Computed values

r2SCAN+rVV10 run on atomic H adsorbed on Si0.5Ge0.5(100)-(2×1), with one H on each dimer atom, at an adsorbate coverage of 0.82 per square nanometre (remark: not checked against measurements; one random arrangement of the alloy; a bond of the surface opens) finished: ΔE_ads (negative means binding) = -1.48 eV, adsorption energy referenced to half a gas-phase H2 molecule = 0.85 eV
PBE0-D3(BJ)//ωB97X-D3(BJ) run on protonolysis reaction TiF4 + CH3CH(CH3)OH → Ti(CH3CH(CH3)O)F3 + HF in the gas phase (remark: the same calculation in ωB97M-V missed its lab check on transition metals' reaction enthalpies) finished: enthalpy of reaction at 298 K = 13.5 kJ mol⁻¹
transition-state theory on r2SCAN+rVV10 run on bare (110) face of tungsten, reaction [C4H10O3P]H* + Hf(OtBu)4 → [C4H10O3P]Hf(OtBu)3* + tBuOH (Hf(OtBu)4 = tetrakis(tert-butoxo)hafnium) at a full inhibitor layer of butylphosphonic acid (bound by BuPO3H2 → PC4H10O3* + ½ H2; 5.4 per nm²), 10 Pa gas pressure, 1.48 nm² cell (remark: not checked against measurements; a lower path may exist; from a constrained structure, not a true saddle; the final products' energy is unknown; with estimated vibrations) finished: log10 of the net turnover frequency in s⁻¹ at 150 °C, neglecting competing reactions = -67.4, log10 of the net turnover frequency in s⁻¹ at 250 °C, neglecting competing reactions = -55.9, log10 of the net turnover frequency in s⁻¹ at 350 °C, neglecting competing reactions = -48.1
RPBE on rescaled rev-vdW-DF2 geometries run on Si-terminated TaSi2(10-12) with one Ta atom 4.2 Å below the surface replaced by Mo (remark: the same calculation in rev-vdW-DF2 missed its lab check on pure metals) finished: E_sub (Mo replacing Ta, solid Mo and Ta as references) = 0.15 eV
r2SCAN on HSE06 geometries run on zinc-blende GaAs, H_i, charge 0, spin 1/2, about C3v symmetry, nucleus: Ga with 1 H at 1.68 Å and 3 As at 2.43 Å, 3.39 Å from the atom with the most spin (remark: this charge is never the stable one) finished: site spin magnetisation (Voronoi-cell integration) = 0.130 electrons
HISS run on Si dangling bond backed by two C and one N near the nitrided SiO2/4H-SiC(11-20) interface, 0.6 Å into the 4H-SiC from interface 1, total charge 0, reaction: Si• + H2O → Si-OH + H (remark: one path at one site in one model; an end point may not be fully relaxed; more than one step, with one saddle converged; not checked against measurements) finished: forward activation energy = 1.02 eV, reverse barrier = 1.00 eV
r2SCAN-D4//ωB97X-D3(BJ) run on dissociative electron attachment to gas-phase ClCO yielding O⁻ and CCl (remark: not checked against measurements) finished: thermochemical threshold at 0 K = 5.91 eV
PBEsol run on Σ39 (752)[-111] symmetric tilt grain boundary in fcc Al (remark: not checked against measurements; the work of separation may be too high) finished: work of separation of the interface = 1.76 J m⁻²
r2SCAN on r2SCAN+rVV10 geometries run on (101)-oriented α-cristobalite SiO2 with a single-silanol surface concentration of 4.9 × 10¹⁴ cm⁻², Hf atom (in C7H11HfO2; bonded to 2 O and 5 C, and to O of the surface) of the adsorbed product of the step O-Hf(MeCp)2(OMe)* + H2O → O-Hf(MeCp)(OH)(OMe)* + MeCpH (earlier: Hf(MeCp)2Me(OMe) binds at O-H and loses Me as CH4), surface concentration Γ = 0.61 nm⁻² (remark: the product may have lower forms) finished: ground-state Bader charge of Hf = 2.48 e, Bader charge on Hf in the core-hole state, including the charge of the hole = 2.54 e, adsorbate Bader electron gain in the core-hole state (overstates charge transfer) = 0.22
HISS run on self-trapped holes (a peroxide at charge +2) in amorphous In-Ga-Zn oxide (In:Ga:Zn = 1:3:2), on atoms within a few Å of an O site at the top of the valence band, originally bonded to Ga at 1.82 Å, Zn at 1.91 Å, Zn at 2.07 Å (remark: a learned potential made the glass; not checked against measurements, and a related check on crystals missed; one site in one model) finished: (2+/0) charge transition level below the CBM = 2.53 eV, (2+/0) charge transition level above the VBM = 1.31 eV
LAK on r2SCAN geometries run on amorphous indium-gallium oxide (3:1 In:Ga), O atom (bonded to 1 In and 2 Ga at 1.86 to 2.43 Å), no defects, quench #2 (remark: such values missed their lab check; a learned potential made the glass) finished: C_Q(¹⁷O) = 4.69 MHz
ωB97X-D3(BJ) run on transition structure for the gas-phase conversion of SiCl3(CH2CH2CH3) and SiF(OSiH3)3 into SiFCl2(CH2CH2CH3) and SiCl(OSiH3)3, singlet path; second reactant: a molecular model of a fluoride; surface modeled: silica finished: forming Si–Cl bond length = 2.50 Å, MBO of the forming Si–Cl bond = 0.49
DD-PBE0 run on O vacancy binding two H atoms in a-InGaZnO4, Fermi level at the conduction-band minimum, relative to ½O2 and ½H2 (remark: a learned potential made the glass; not checked against measurements; some of its traps are shallow in r2SCAN, and may ionise in a larger cell) finished: root-mean-square deviation of the formation energy from its site average, charge 0 = 0.47 eV
RPBE run on symmetric Σ9 [1-10] tilt grain boundary with (221) boundary plane in fcc Ag (remark: not checked against measurements) finished: work of separation of the interface = 0.89 J m⁻²
CCSD(T)//ωB97X-D3(BJ) run on gas-phase dissociation iPrNH2 → iPr + NH2, parent molecule: isopropylamine (remark: not checked against measurements) finished: bond dissociation energy (BDE) at 0 K = 3.60 eV
HISS run on 4H-SiC in P63mc, Be_C, quasi-cubic (k) C site, total magnetic moment 0 μB for q = +2 and 1 μB for q = +1, metastable configuration for q = +1 (remark: it has rearranged away from the named sites; one charge is never the lowest (negative U); such values missed their lab check) finished: Franck–Condon shift d_FC in charge state +2, from the geometry of charge state +1 = 0.57 eV, Huang–Rhys factor in charge state +2, starting from the geometry of charge state +1 = 12, effective phonon energy at charge +2, +2/+1 configuration coordinate = 41 meV, Franck–Condon shift d_FC in charge state +1, from the geometry of charge state +2 = 0.53 eV, Huang–Rhys factor in charge state +1, starting from the geometry of charge state +2 = 12, effective phonon energy at charge +1, +2/+1 configuration coordinate = 40 meV
ωB97M-V//ωB97X-D3(BJ) run on gaseous CoI(CO)2, name: dicarbonyliodocobalt finished: multiplicity of the electronic ground state = 3
r2SCAN+rVV10 run on rutile TiO2 with 2 Al for Ti and 1 O vacancy in 16 formula units, lowest arrangement found, (110) film at 0% biaxial strain, space group Fmm2 (remark: not checked against measurements; for one orientation of the dopants) finished: strain energy with respect to the stress-free structure = 0.0 meV per formula unit, ½(σ_11 + σ_22) in the film plane (positive when tensile) = 0.0 GPa
B2GP-PLYP-D3(BJ)//ωB97X-D3(BJ) run on dissociative (e,2e) reaction of gas-phase ZnCl(OCH2CF3) leading to atomic Cl and rearranged Zn(OCH2CF3)⁺ (remark: not checked against measurements) finished: thermochemical threshold at 0 K = 12.72 eV
one-shot HSE06 on r2SCAN+rVV10 orbitals and geometries run on free-standing HfO2 slab (parent phase: monoclinic P21/c, orientation: (011), cation layers: 8), 4 H2O adsorbed on each surface per 37 Å² cell (remark: not checked against measurements; some molecules are loosely bound and turn easily; sensitive to the arrangement of H) finished: IE shift vs. bare film (from bulk E_v, avg. of both faces) = -1.14 eV
DD-RSH-CAM run on zinc-blende ZnSe in F-43m, Si_i (remark: a lower state may be missing; a charge may not be stable; this method missed its lab check on levels) finished: free-to-bound emission linewidth at room temperature (hole capture in charge state +1) = 0.52 eV
rev-vdW-DF2 on r2SCAN+rVV10 geometries run on La2Si2O7 with an amorphous structure, reaction La-O + HF → La-F + H-O of one molecule with one La-O bond, for a single typical 2.51 Å bond, target La 7-fold coordinated by O, leaving O attached to 1 Si and 2 La at 97° and 136° to the bond (remark: the same calculation in r2SCAN+rVV10 missed its lab check on reaction energies; a learned potential made the glass; other bonds change too; the search is unsure in glasses with a metal; the molecule falls apart with no barrier) finished: energy change on reaction, starting from the free gas and the gas-free glass (negative when favoured) = -0.64 eV
scalar-relativistic ωB97M-V run on isolated system of one neutral cobalt atom and one neutral molybdenum atom, lowest electronic state found, head-on collision, vs. center-of-mass energy (remark: not checked against measurements) finished: distance of closest approach r_0 at E = 1 eV = 1.839 Å, distance of closest approach r_0 at E = 3 eV = 1.645 Å, distance of closest approach r_0 at E = 10 eV = 1.423 Å, distance of closest approach r_0 at E = 30 eV = 1.228 Å, distance of closest approach r_0 at E = 100 eV = 1.002 Å, distance of closest approach r_0 at E = 300 eV = 0.798 Å
RPBE//rev-vdW-DF2 run on the reaction CH3NC* → CH2NC* + H* on Si-terminated MnP-type RhSi(011) (axes b < a < c) (remark: not checked against measurements) finished: reaction energy for separately adsorbed reactants and products = 0.16 eV